Simulation summary

formula	symmetry	system	functional	remark	distance between the O-O neighbours that the load stretches most (at 37.5% tensile strain) [Å]	distance between the O-O neighbours that the load stretches most (at 40% tensile strain) [Å]	distance between the O-O neighbours that the load stretches most (at 42.5% tensile strain) [Å]	distance between the O-O neighbours that the load stretches most (at 45% tensile strain) [Å]	distance between the O-O neighbours that the load stretches most (at 47.5% tensile strain) [Å]	distance between the O-O neighbours that the load stretches most (at 50% tensile strain) [Å]
CeO$_{2}$	Fm$\bar{3}$m	CaF2 prototype, tensile axis ∥ [100], all other σ$_{ij}$ = 0	DFT-r2SCAN	run without spin, though a magnetic state lies lower at the highest stress; past the first instability in r2SCAN	3.740	3.808	3.876	3.944	4.012	4.080